Calculated properties

Within r²SCAN+rVV10, a (01-15)-oriented surface of MoSe7F48 in R-3, #148 is found to have a specific surface energy of 0.12 J/m².
The (010) surface of wolframite InTaO4 in P2/c (against: water) was studied in HSE06, as a correction to r²SCAN, where its ionization energy (HSE06) equals 7.98 eV and its electron affinity χ calculated with HSE06 equals 2.66 eV.
The (0001) surface of Lu8Y7GaO24 in P-3m1 was studied in r²SCAN, where its specific surface energy equals 1.34 J/m².
ilmenite-type MgGeO3 in R-3 was studied in r²SCAN+rVV10, where its magnetic moment per atom equals 0.00 μ_B/atom.
Nb7W in I4/mmm, #139 was studied in r²SCAN, where its calculated density equals 9.78 g/cc, its E_compound − E_competing phases equals 7 meV atom⁻¹, its atomisation energy per atom equals 6.63 eV atom⁻¹ and its density of states at the Fermi level equals 1.21 per eV per atom.
Within HSE, AgInTeSe in I2_12_12_1, #24 is found to have a theoretical energy band gap of 0.92 eV.
Within r²SCAN, ScMn2 in Cmcm, #63 is found to have a shear modulus of elasticity of 60 GPa and a Young's modulus (Y) of 138 GPa.
ScMnGe2 in Pbam, #55 was studied in r²SCAN, where its ΔE for the lowest-energy site swap of two unlike atoms equals 1.75 eV.
Ca5Pb2SbBr16 in P1 was studied in HSEsol, where its formation enthalpy equals -1.66 eV atom⁻¹.
AgPd2PtS4 in P4_2/m, #84 was studied in r²SCAN, where its formation enthalpy equals -0.38 eV atom⁻¹.
Within r²SCAN, the (112) surface of ZrTa2B4 in Immm is found to have a r2SCAN-calculated fluorine adsorption energy ΔE_F of -2.037 eV.
ordered Mg0.75Zn0.25S in P-43m, #215 was studied in HSE, where its magnetic moment per atom equals 0.00 μ_B/atom.
Cu2ZnGeSe2S2 in Pmn2_1, #31 was studied in HSE, where its magnetic moment per atom equals 0.00 μ_B/atom.
Within the study of adsorption in BEEF-vdW (on RPBE's structures), the (010) surface of Ti2Be2Ga in Cmmm is found to have a σ_BEEF-vdW(ΔE_ads(H)) of 0.10 eV, a σ(E_ads) of CO from the BEEF-vdW ensemble of 0.29 eV and a BEEF-vdW ensemble spread of the difference between the H* and CO* binding energies of 0.27 eV.
Within r²SCAN, Zr2TaSi2 in P4/mbm, #127 is found to have a formation enthalpy of -0.88 eV atom⁻¹.
Within HSE, ilmenite-type ZnGeO3 in R-3, #148 is found to have an electron complexity factor (HSE06) of 1, a HSE06 electron effective mass along the lightest direction of 0.27 m₀, an effective mass m* of electrons along the axis of largest mass from the HSE06 hybrid functional of 0.28 m₀, an assured electron Fermi-surface complexity factor Nv*K* at the HSE06 level of 1, an assured HSE06 electron DOS effective mass of 0.27 m₀ and a smallest HSE06 direct gap between the first and second conduction bands near the band edge (up to 5 eV) of 3.82 eV.
Within HSE, Cs2Pd3S4 in Fmmm is found to have a theoretical smallest direct band-gap energy Eg,dir of 2.49 eV and a theoretical energy gap including spin-orbit interaction of 2.36 eV.
Within r²SCAN+rVV10, P4O9 in R-3c, #167 is found to have a formation enthalpy of -2.05 eV atom⁻¹.
A (031)-oriented surface of Fe2Co5Al in Pbam, #55 was studied in r²SCAN, where its specific surface energy equals 2.45 J/m².
A (110)-oriented surface of Cu7Be in P4/mmm, #123 was studied in r²SCAN, where its vacuum work function equals 4.63 eV.
The (101) surface of SrAl4 in I4/mmm was studied in r²SCAN+rVV10, where its specific surface energy equals 1.03 J/m².
Within the study of a defect (r²SCAN, against HSE06's band edges), Ta_Y in Y3BiO6 in R-3, #148 is found to have a formation energy of the defect with the Fermi level at mid-gap, under growth conditions that favour it of 2.74 eV.
Bi2SbTe3 in P-3m1 was studied in rev-vdW-DF2, where its calculated density equals 7.48 g/cc, its E_compound − E_competing phases equals 4 meV atom⁻¹ and its density of states at the Fermi level equals 0.02 per eV per atom.
wurtz-stannite Li2CdGeO4 was studied in r²SCAN, where its theoretical energy band gap equals 3.09 eV.